First-principles data

## tetragonal Ba2RuSnO6 in P4/mmm, #123
DFT (r2SCAN) results
remark: doubtful
degree of spin polarisation around EF: -86.68 %
largest local magnetic moment (spin contribution): 1.148 μB

## tetragonal KFe2Sb2 in I4/mmm, #139, at the lattice parameters of KFe2As2
DFT (PBEsol) results
degree of spin polarisation around EF: -30.46 %
largest local magnetic moment (spin contribution): 1.509 μB

## trigonal V3S4Se2 in P-3m1, #164, [11-20] axis strained uniaxially by +1%
PBE+D3(BJ) results
degree of spin polarisation around EF: 1.01 %
largest local magnetic moment (spin contribution): 0.455 μB
E_strain: 0.520 meV per atom
σ (uniaxial, tension positive): 1.397 GPa

## tetragonal Sr2RuNbO6 in P4/mmm, #123, [110] axis strained uniaxially by +1%
DFT (PBE) results
remark: doubtful
degree of spin polarisation around EF: -45.53 %

## hexagonal PrCu3C2 in P6/mmm, #191
DFT (PBE) results
degree of spin polarisation around EF: 71.13 %
largest local magnetic moment (spin contribution): 2.046 μB

## tetragonal erbium niobate in I-4m2, #119, (001)-plane biaxial strain: +2%, cell clamped out of plane
DFT (PBEsol) results
degree of spin polarisation around EF: -100 %
largest local magnetic moment (spin contribution): 2.853 μB
E_strain: 14.17 meV per atom
average in-plane normal stress (+ tensile, − compressive): 7.419 GPa

## CoSb2S4, sheet
DFT (PBE) results
remark: doubtful
degree of spin polarisation around EF: 82.09 %

## orthorhombic Fe2Co3Pt3 in Fmmm, #69, at the lattice parameters of Fe2Co3Ni3
DFT (r2SCAN) results
remark: doubtful
degree of spin polarisation around EF: -51.25 %